Simulation summary

Within DFT-PBE, a sheet of Ca2FeO3Cl (both in-plane lattice constants changed by -1%) is found to have a work function of 4.82 eV. Within DFT-HSE06, a sheet of Ga2Se2Te (remark: doubtful: this k-mesh is coarse for a metal) is found to have a work function of 5.01 eV. A sheet of WHfTe4 (cell parameters taken from WMoTe4) was studied in DFT-PBE, where its work function equals 4.77 eV. A sheet of WHfSe4 was studied in HSE03 (remark: doubtful: this k-mesh is coarse for a metal), where its work function equals 5.82 eV. Within DFT-PBE, a sheet of LaZrBr2 (both in-plane lattice constants changed by +3.6%) (remark: doubtful) is found to have a work function of 4.27 eV. Within DFT-r2SCAN, a sheet of Mo2ReS3Se3 (both in-plane lattice constants changed by +0.75%) (remark: doubtful) is found to have a work function of 4.29 eV. A sheet of NbSe2 was studied in DFT-PBE, where its work function equals 4.90 eV. A sheet of NiFePBr was studied in DFT (LDA) (remark: doubtful), where its work function equals 4.87 eV. Within revPBE, a sheet of Fe2SbPSe6 (both in-plane lattice constants changed by +1.5%) (remark: doubtful) is found to have a work function of 4.26 eV. Within DFT-r2SCAN, a sheet of Sn2S2SeTe (remark: doubtful) is found to have a work function of 5.18 eV. A sheet of HfVS4 (+0.8% uniaxial strain in its plane, at right angles to a shortest lattice vector) was studied in DFT-PBE, where its work function equals 5.94 eV. A sheet of W2Mo2STe7 was studied in rev-vdW-DF2 (remark: doubtful), where its work function equals 4.65 eV. Within DFT-PBEsol, a sheet of SnCuBi4Te8 (remark: doubtful) is found to have a work function of 5.27 eV. Within HSEsol, a sheet of C (remark: doubtful) is found to have a work function of 4.33 eV. A sheet of FeS was studied in MS2, where its work function equals 4.87 eV. Within DFT (LDA), a sheet of NbMoS4 is found to have a work function of 6.31 eV. Within DFT-r2SCAN, a sheet of TiPS3 (remark: doubtful) is found to have a work function of 4.13 eV. A sheet of VFeCl6 (cell parameters taken from VFeBr6) was studied in RPBE, where its work function equals 6.37 eV. Within DFT-PBEsol, a sheet of WMoO6 (+1.5% biaxial strain in its plane) (remark: doubtful) is found to have a work function of 7.92 eV. A sheet of ordered NbMoS2.5Se1.5 was studied in DFT-PBE, where its work function equals 5.74 eV. A sheet of SnSTe (on the lattice of MoSTe) was studied in PW91+SOC (remark: doubtful), where its work function equals 5.54 eV. Within DFT-HSE06, a sheet of ZrSnTe4 (remark: doubtful: this k-mesh is coarse for a metal) is found to have a work function of 5.51 eV. A sheet of ordered Hf0.5Ti0.5SeTe was studied in DFT-r2SCAN (remark: doubtful), where its work function equals 4.89 eV. Within DFT-PBEsol, a sheet of TiZrPTe2 (+4.8% uniaxial strain in its plane, at right angles to a shortest lattice vector) is found to have a work function of 5.10 eV. A sheet of CuBi2S4 was studied in DFT-r2SCAN, where its work function equals 5.86 eV. Within DFT-PBEsol, a sheet of Sc4COCl4 is found to have a work function of 4.35 eV. A sheet of GeGa2Te4 was studied in DFT (LDA) (remark: doubtful), where its work function equals 4.98 eV. A sheet of CoC2N2S2 was studied in DFT-PBEsol, where its work function equals 4.80 eV. A sheet of TiMoTe4 was studied in DFT (LDA) (remark: doubtful), where its work function equals 5.21 eV. Within HSE03, a sheet of ordered TaSe1.5S0.5 (remark: doubtful: this k-mesh is coarse for a metal) is found to have a work function of 5.68 eV. A sheet of CdSiS3 was studied in DFT-PBE (remark: doubtful), where its work function equals 4.99 eV. Within DFT-PBE, a sheet of CoBr2 (on the lattice of CoCl2) is found to have a work function of 5.53 eV.